Simulation summary

According to r2SCAN with HSE06 band edges, Si replacing Pb in orthorhombic perovskite PbZrO₃ (space group Pbam) (Wyckoff site 4g, coordinated by 4 O atoms, average bond length 2.50 Å) (remark: a lower state may be missing; such peaks were too low in GaN) has a vertical emission energy for radiative hole capture by the 0 state of 1.36 eV.
According to RPBE, an adsorbed Nb monomer at a type-B step (triangular microfacet) on Pt(111) (remark: the same calculation in r2SCAN+rVV10 missed its lab check on barriers; the adatom is metastable, as it's lower once it enters or rearranges the surface; the program warned about an electronic state) has an edge-diffusion activation barrier at the lower step edge (hop mechanism) of 0.484 eV, a push-out barrier for step descent, from the upper edge of 0.096 eV and an ES barrier for descent by exchange, E_saddle(step) − E_saddle(terrace) of 0.139 eV.
According to HISS, a complex of a Li interstitial defect and Sr replacing Hf in monoclinic HfO₂ (space group P2₁/c) (spin magnetic moments of 0 and 1 μB in charge states +1 and 0, respectively) (remark: one charge is never the lowest (negative U); this method missed its lab check) has a charge-state transition level (+/0) referenced to the VBM of 1.87 eV and a charge-state transition level (+/0) under the CBM of 4.70 eV.
According to DD-RSH-CAM, As on Sn's site in Zn2SnO4 (space group P4122) (remark: a lower state may be missing; the host's gap may be too wide; this method missed its lab check) has a charge-state transition level (+/−) referenced to the VBM of 4.62 eV and a charge-state transition level (+/−) under the CBM of 0.16 eV.
According to LAK on r2SCAN geometries, an H atom (neighbours In at 1.79 Å (which has 4 O); nearest O at 2.65 and 2.85 Å) at an O vacancy holding one H (charge -1; as H on metal; the missing O was bonded to 2 In, 1 Ga and 1 Zn; nearest metals Ga at 2.1 Å, In at 2.1 Å, Zn at 2.5 Å, In at 2.5 Å and In at 3.6 Å) in a-InGaZnO (In:Ga:Zn = 3:2:1) (remark: such values missed their lab check, which had only other elements; a learned potential made the glass; metals trap two of the electrons, and in HSE06 such forms are almost never as stable as charge +1; includes a lasting rearrangement of the glass) has a C_Q(²H) of 0.056 MHz and an electric-field-gradient (EFG) asymmetry η of 0.04.
At the r2SCAN+rVV10 level, the band of the bend of OH bonded to Si (mixed with the motion of the slab's own bonds; the higher in wavenumber of 2 such; one mode per cell) at the reacting site before the step O-H* + SiCl4 → O-SiCl3* + HCl on amorphous SiO₂ surface with 4.1 OH groups per nm² (1.5 nm² supercell) (remark: not checked against measurements; one small patch, and a learned potential made the glass; less sure, as it couples to atoms that were held) shows an IR intensity per cell from the dynamic dipole normal to the surface of 79 km/mol.
According to ωB97M-V//r2SCAN+rVV10, the reaction Hf(py)* + pyridine(g) → Hf(py)2* (py = pyridine) at a top Hf atom (originally bonded to 6 F) on HfOF₂ in amorphous form (surface unit cell of 1.39 nm²) (remark: not checked against measurements; a state may be metastable; one site of one small amorphous model) has a reaction energy of ligand uptake of -1.89 eV.
At the harmonic transition-state theory on RPBE//rev-vdW-DF2 level, RuOF₄* → RuF₄* + O* on Ru(0001) already carrying 11.8 × 10¹⁴ Si adatoms/cm² (1.02 nm² surface supercell) (remark: the surface itself rearranges; an adsorbed state may be short-lived; it may split as it lands; the layer has a lower arrangement that the search missed; no saddle was found on the path; may be too fast, as any rise to the separated fragments isn't counted; further bonds break past the saddle) shows a log10 of the forward rate constant in s⁻¹ at 200 °C of 13.0, a log10 of the forward rate constant in s⁻¹ at 300 °C of 13.1 and a log10 of the forward rate constant in s⁻¹ at 400 °C of 13.1.
At the detailed balance with unit sticking on optB88-vdW//rev-vdW-DF2 level, SiBr₃CH₃/ZrSi₂(021) (c < a < b setting, Si-terminated) (remark: the same calculation in rev-vdW-DF2 missed its lab check on binding energies) shows a log10 k_des (s⁻¹) at 200 °C of 10.9, a log10 k_des (s⁻¹) at 300 °C of 11.8 and a log10 k_des (s⁻¹) at 400 °C of 12.5.
According to r2SCAN-D4//ωB97X-D3(BJ), the exit-channel complex of the gas-phase ligand exchange MoF₅ + Al(N(CH₃)₂)3 → Mo(N(CH₃)₂)F₄ + Al(N(CH₃)₂)2F (spin doublet) (remark: not checked against measurements) has a ΔH(298 K) relative to separated reactants of -330.9 kJ mol⁻¹.
According to a mean-field microkinetic model on optB88-vdW//rev-vdW-DF2 (worse than guessing on published processes), thermal ALD of Ni2Al3 on Al-terminated Ni2Al3(10-11) from Ni(dmap)2, then AlH(CH3)2 (doses: 10 Pa for 2 s then 100 Pa for 10 s, with 5 s purges, dmap: 1-dimethylamino-2-propoxide) (remark: this model missed its lab check; growth from the precursor alone may be false; the precursor already loosens a ligand as it lands; the model has no sink for the precursor's carbon, so any that stays limits growth; saturation is unsure, as dense layers rebuild the surface; the cycles deposit an excess of the co-reactant's metal, off the film's composition, with solid Al4C3 favoured; the amount may depend on the film's assumed reach; the co-reactant alone keeps depositing its own metal) has a net growth per cycle (GPC) of Al at 100 °C of 130 atoms/nm² and a net growth per cycle (GPC) of Ni at 100 °C of 6.8 atoms/nm².
According to PBE0-D3(BJ)/SMD//B3LYP-D4, the oxidative attack of aqueous H₂O₂, together with HCl, on the Ge–Si bond of the SiGe model cluster GeH(SiH₃)(OH)-SiH₃ (3 explicit H2O added, c(etchant) = 1 mol/L, etchant parts already associated, alternative path other than the lowest, multistep oxidation) (remark: this method missed its lab check; ωB97M-V's barriers for Ge and SiGe are far above those from measured etch rates) has a maximum Gibbs energy rise from the reactants or any minimum to a later transition state at 25 °C of 84.6 kJ mol⁻¹.
According to rev-vdW-DF2 on r2SCAN+rVV10 geometries, the reaction Si-O + H2O → Si-OH + H-O of one molecule with one Si-O bond in amorphous TiSi₂O₆ network (at a typical Si–O–Si linkage of 155°, breaking bond 1.61 Å, target Si bonded to 4 O, leaving O to 2 Si) (remark: barely checked against measurements; a learned potential made the glass; other bonds change too; probably about 0.2 eV too low, to judge by coupled cluster on molecules; the search is unsure in glasses with a metal) has a saddle-point energy (isolated molecule + pristine glass taken as zero) of 1.15 eV.
At the r2SCAN ΔSCF level, an O atom (neighbours Zn at 1.89 Å (which has 4 O), In at 2.12 Å (5 O), Zn at 2.13 Å (5 O), In at 2.32 Å (6 O)) in amorphous In-Zn-O with In:Zn = 2:1 (defect-free, melt-quenched sample 7) (remark: not checked against measurements; a learned potential made the glass) shows an O 1s core-level shift (CLS) from the mean O binding energy in the pristine film of 0.34 eV.
According to optB86b-vdW, a 6-layer stack of BN in Ab Ca Bc Ca Ab Bc stacking (sites lettered from the bottom, anions in capitals) (remark: not checked against measurements; this method probably binds layers somewhat too strongly) has an interlayer adhesion energy per interface of 25.66 meV/Å².
At the one-shot HSE06 on r2SCAN+rVV10 orbitals and geometries level, a free-standing (101) film of 6 cation layers cut from anatase (I41/amd) TiO2 (2×1 cell, bare, doped with 1 Ba for Ti and 1 O vacancy per 39 Å² cell, dopants in the second cation layer) (remark: not checked against measurements; one-shot gaps come out too wide in this compound; the k-mesh can miss a band edge) shows a depth of the conduction band minimum below the vacuum level of the face near the dopants of 4.47 eV, an electron affinity (EA) at the face farther from the dopants of 4.19 eV and a computed energy band gap (counting any surface states) of 4.19 eV.
According to r2SCAN meta-GGA, a complex of Cu replacing Zn and Al replacing Zn in wurtzite ZnO (space group P6₃mc) (charge +1, Cs symmetry, local vibrational mode: the highest of 7, mainly a stretch of O-Al) (remark: its lab check passed, but had no case like this) has a ¹⁶O → ¹⁸O isotope shift of the harmonic frequency for an O atom 1.77 Å from the defect Al atom of -20.4 cm-1.
According to RPBE, an adsorbed Cu monomer at a type-B step (triangular microfacet) on Os(0001) has a ΔE(terrace → step foot) of -0.370 eV.
According to r2SCAN ΔSCF on r2SCAN+rVV10 geometries, a C atom (in C2H5; bonded to 2 H and C, and to Al of the surface) of reacted GaEt3 (split into C4H10Ga (on Al) and C2H5 (on Al)) on pristine aluminum (111) substrate (coverage 0.91 × 10¹⁴ cm⁻²) (remark: its lab check passed, but had no case like this; other products may be lower) has a C 1s BE (vs. EF, one-point calibration to experiment) of 283.15 eV.
According to DD-r2SCAN + one-dimensional multiphonon theory with HSE06 coupling, Os replacing Ti in antiferrodistortive SrTiO₃ (spin magnetic moments of 1 and 2 μB in charge states +3 and +2, respectively) (remark: the carrier changes its orbital on the way; depends on the cell's size; may include a distortion of the host itself; from an extrapolated curve; other routes probably dominate; such values missed their lab check badly, and real capture can be far faster) has a direct multiphonon-emission cross section for conduction-band electron capture at room temperature, q = +3 of 2.2e-22 cm².
According to rev-vdW-DF2, the elementary reaction HfI₄(ads) + SiH₃(ads) → HfI₃(ads) + SiH₃I(ads) on the Si-terminated (210) surface of HfSi in the b < c < a setting (remark: this method puts whole depositions too far uphill) has a ΔrE for separately adsorbed species of 0.25 eV.
At the r2SCAN+rVV10 level, EtSH adsorbed on bare amorphous Al2O3 (non-dissociative adsorption, θ = 0.90 nm⁻²) (remark: not checked against measurements; one small patch, and a learned potential made the glass; at best metastable, as a reacted form is lower in r2SCAN+rVV10) shows an adsorption energy E_ads (negative = exothermic) of -1.22 eV.
According to HSE06 (relaxed in HSE06), F on O's site in amorphous In-Ga-Zn oxide (In:Ga:Zn = 1:1:4) (remark: a learned potential made the glass; not checked against measurements; a lower hop is often missed; one hop doesn't show how mobile it is) has a standard deviation over sites of the lowest single-hop barrier for F migration, charge +1 of 0.65 eV.
At the r2SCAN on r2SCAN+rVV10 geometries level, a free-standing Hf₀.₅Zr₀.₅O₂ slab (parent phase: polar orthorhombic Pca21, orientation: (111), cation layers: 6) (polar axis c, Hf and Zr in alternate planes, with 1 × (OH⁻ added on the positive face and H⁺ added on the negative face), doped with 1 La for Hf and 1 interstitial H per 45 Å² cell, dopants in the outermost cation layer at the polarization's positive face) (remark: the same calculation in r2SCAN+rVV10 missed its lab check) shows an energy of segregation from the slab's innermost layers (negative when energetically favourable) of -2.587 eV per La.